PBE gives a neutral Cu-on-P antisite in Cu3P in P-3c1 (24-atom cell) an average DOS within approximately ±0.4 eV of the Fermi level of 0.253 states/eV per atom.
PBEsol+D3 gives the point defect N_{O} in rutile germanium dioxide (1 in 16) a net spin magnetization integrated over the cell of 1 μB and a maximum site-projected spin moment of 0.812 μB.
rev-vdW-DF2 gives a sheet of C in Fmmm (3 layers) a cleavage energy of 0.4 J m⁻².
PBE gives Ta substituting for Nb in Nb in Im-3m (1 in 32) a ΔE_sub of 0.0 eV.
PBE predicts that the rhombohedral ordered Cs0.5Rb0.5I (11-20) surface in R-3m (5.4 Å film) has a surface energy of 0.1 J m⁻².
r²SCAN gives monoclinic TiSiO4 (titanium orthosilicate) in P2/c (remark: doubtful: it includes the strain energy of another functional's geometry) a ΔEf of -3.1 eV per atom.
PET-OMat-S (machine-learned potential) predicts that the point defect Ag_{Sn} (site 1 of 4) in trigonal Sn4Ge2SeTe5 in P3m1 (1 in 12) has a ΔE_sub of 0.4 eV.
PBE gives a neutral Al vacancy in LiAl in R-3m (under +2% of biaxial strain in the (111) plane, 32-atom cell) an average DOS within approximately ±0.4 eV of the Fermi level of 0.204 states/eV per atom.
PBEsol predicts that a (0001) thin film of La (lanthanum) (about 12 Å thick, with Y for the outermost La) has an average DOS within approximately ±0.2 eV of the Fermi level of 1.877 states/eV per atom.
r²SCAN predicts that the point defect Sb_{Pb} in cubic PbF2 (lead fluoride) in Fm-3m (1 in 8) has a net spin magnetization integrated over the cell of 0.999 μB and a maximum site-projected spin moment of 0.348 μB.
r2SCAN+rVV10 predicts that InGaS2 in R3m (remark: doubtful: it includes the strain energy of another functional's geometry) has a ΔEf of -0.7 eV per atom.
rev-vdW-DF2 gives a freestanding sheet of monoclinic ordered Sn0.5Ge0.5Se in P21/m (1 layer) a cleavage energy of 0.5 J m⁻².
SevenNet-0 (machine-learned potential) gives the (100) surface of Rh3Co2Al5 in C2/m (12.0 Å film) a surface energy of 2.3 J m⁻².
PBE predicts that the (100) surface of Li2GeO3 in Cmc21 (14.4 Å film) (remark: doubtful: it includes the strain energy of another functional's geometry) has a surface energy of 0.5 J m⁻².
PBEsol gives the neutral point defect v_{Al} (site 1 of 3) in monoclinic ordered Sc0.5Ga0.125Al0.375N in Pm (32-atom cell, from the pure elements) a formation energy of 7.2 eV.
MACE-MPA-0 (machine-learned potential) predicts that monoclinic ZnGeO3 (zinc metagermanate) in C2/c has a ΔEf of -1.7 eV per atom.
GFN1-xTB (tight binding) gives Sn5SiGe6 in P31m an arithmetic mean of the Voigt and Reuss shear moduli of 24.22 GPa, a Young's modulus (Voigt–Reuss–Hill average) of 64.91 GPa, a largest normal-mode wavenumber at the simulation cell's Brillouin-zone center of 343.0 1/cm and an alloy formation enthalpy from the P63mc parent compounds SiGe and SnGe of -24.21 meV atom⁻¹.
PET-OMat-S+D3(BJ) (machine-learned potential) gives orthorhombic ordered Cd0.5Zn0.5Se0.75S0.25 in Fmm2 a ΔEf of -0.6 eV per atom.
PBEsol predicts that the neutral point defect In_{Al} in rhombohedral ordered In0.5GaAl0.5O3 in R3 (40-atom cell, from the pure elements) has a formation energy of 4.3 eV.
PBEsol gives SnGe2SiO8 in Cmm2 an a-axis lattice constant of 6.241 Å, a lattice parameter b of 6.355 Å and a lattice parameter c of 5.858 Å.
HSE06@PBE predicts that wurtzite zinc sulfide in P63mc has a theoretical Eg of 3.4 eV. In the lab, it shows a band gap of 3.91 eV (2H, 2 K, gap at Gamma).
LDA gives the point defect P_{Se} in hexagonal TaSe2 (tantalum diselenide) in P63/mmc (1 in 16) an average DOS within approximately ±0.4 eV of the Fermi level of 0.660 states/eV per atom.
B3LYP+D3(BJ)-ATM predicts that a vanadium atom occupying a titanium lattice site (site 1 of 2) in orthorhombic ordered Hf0.25Zr0.25Ti0.5O2 in Cmm2 (25% V) has a theoretical ε(lowest unoccupied) − ε(highest occupied) of 2.955 eV, a net spin magnetization integrated over the cell of 1 μB and a maximum site-projected spin moment of 0.810 μB.
PBEsol gives the (100) surface of HgMg2SeTe2 in Imm2 (6.7 Å film) a mean nearest-neighbour (NN) spacing of 2.669 Å, a vertical distance between the film's topmost and bottommost nuclei of 4.887 Å and a smallest interatomic separation of 2.542 Å.